DFT results

HSE06 run on rock-salt SrSe (space group Fm-3m), (210) surface, ending in SrSe over SrSe, from the bulk band edges finished: ionization potential = 5.10 eV
r2SCAN+U run on (1 -1 1)-oriented SnW3P6O24 surface (space group P1), O termination above O and O, from the bulk band edges finished: ionization potential = 7.38 eV
r2SCAN run on K2AlF5 (space group P4/mmm), (100) surface, ending in half a plane of K over 2 F, from the bulk band edges finished: ionization potential = 6.05 eV
r2SCAN+rVV10 run on (1 1 0)-oriented Hg2MgTe3 surface (space group Cmc21), MgHgTe2 termination above Hg2Te2, from the bulk band edges finished: ionization potential = 5.29 eV
r2SCAN run on (1 0 0)-oriented aragonite-type SrCO3 surface, CO3 termination above 2 Sr, from the bulk band edges finished: ionization potential = 6.30 eV
r2SCAN+U run on MnCrSnO6 (space group P42nm), (110) surface, ending in 2 O over O, from the bulk band edges finished: ionization potential = 7.18 eV
HSE06 run on BaCa2Sb2 (space group P-3m1), (10-11) surface, ending in Ca over Sb, from the bulk band edges finished: ionization potential = 3.71 eV
HSE06 run on (10-11)-oriented KTe3O6F surface (space group R-3), O termination above Te2O2F, from the bulk band edges finished: ionization potential = 7.63 eV
r2SCAN+U run on (0 0 1)-oriented SrCoAsO5H surface (space group P212121), CoH termination above 3 O, from the bulk band edges finished: ionization potential = 5.41 eV
r2SCAN+rVV10 run on (1 0 1)-oriented Hf2Ba3S7 surface (space group I4/mmm), half a layer of Ba termination above S, from the bulk band edges finished: ionization potential = 4.63 eV
HSE06 run on Ba2MnS3 (space group Pnma), (001) surface, ending in Mn over S, from the bulk band edges finished: ionization potential = 5.46 eV
HSE06 run on Cs2PaF7 (space group C2/c), (001) surface, ending in F over F and Cs, from the bulk band edges finished: ionization potential = 9.29 eV
r2SCAN run on diamond (C), (1 1 1)-oriented surface, C termination above C, from the bulk band edges finished: ionization potential = 7.13 eV; vs measured: ionisation energy = 6.25 eV (diamond, single crystal, (111) face, 2x1 reconstruction)
r2SCAN+rVV10 run on K3CeP2S8 (space group P21/c), (010) surface, ending in K over K and S, from the bulk band edges finished: ionization potential = 3.62 eV
HSE06 run on (1 0 -1)-oriented triclinic Mg2B2O5 surface, O termination above Mg, from the bulk band edges finished: ionization potential = 7.45 eV
r2SCAN run on NbBO4 (space group I41/amd), (110) surface, ending in 2 O over NbB, from the bulk band edges finished: ionization potential = 8.35 eV